Calculations on the etch step (*O)SiF3 + CH3F(g) → *OCH3 + SiF4(g) (CH3F breaking the last Si-O back bond; once the site has reacted with 1 HF) on α-quartz SiO₂(0001) with a silanol number of 9.7 OH/nm² (all geminal) (simulation cell of 1.44 nm²) with transition-state theory on HSE06-D3(BJ)//r2SCAN+rVV10 with a ωB97M-V cluster correction (remark: r2SCAN+rVV10 missed its lab check on barriers; other bonds change too) yield a log10 of the reaction rate per free site in s⁻¹ from the gas phase at 1 Torr and 25 °C of -65.1, a log10 of the reaction rate per free site in s⁻¹ from the gas phase at 1 Torr and 250 °C of -36.7, a log10 of the reaction rate per free site in s⁻¹ from the gas phase at 1 Torr and 600 °C of -21.4, a log10 of the elementary-step rate constant in s⁻¹ from the adsorbed state at T = 25 °C of -61.1, a log10 of the elementary-step rate constant in s⁻¹ from the adsorbed state at T = 250 °C of -30.6 and a log10 of the elementary-step rate constant in s⁻¹ from the adsorbed state at T = 600 °C of -14.4.